DFT results

unpassivated clean AlN(10-10) surface, reaction SiH4(g) → SiH3* + H* (dissociative adsorption; SiH3 goes to the Al atom and H to the N atom) at two top atoms that face each other across a trough (bare Al and bare N), 1.23 nm² simulation cell by r²SCAN+rVV10 => transition-state Bader charge of the reacting Al atom 2.42 e, transition-state Bader charge of the reacting N atom -2.27 e, transition-state Bader charge of the reacting Si atom 2.11 e, transition-state Bader charge of the reacting H atom -0.24 e